Computed values

the PtSTe/MoSe2 vdW heterojunction was studied in HSE06 with r2SCAN's spin-orbit shift, where its calculated lower sheet's gap equals 1.795 eV and its calculated upper sheet's gap equals 1.230 eV. Within r2SCAN+rVV10, the orthorhombic IrSi (101)/cubic ScN (100) interface (remark: this method failed a lab check: work of separation) is found to have a work of separation of 2.16 J/m².